Calculated properties

[r2SCAN meta-GGA] NbTiHfSi6 (Cm, No. 8), neutral silicon vacancy (next to 1 Nb, 5 Si and 4 Ti), simulation box of 36 atoms: mean outward shift of the defect site's first shell of neighbours = 0.010 Å, largest shift of a host atom = 0.099 Å